Computed values

At the r2SCAN level, C1 Hf1 N1 Ta1 in P3m1, trigonal (remark: doubtful: it includes the strain energy of another functional's geometry) shows a formation energy from the elements of -0.9 eV per atom.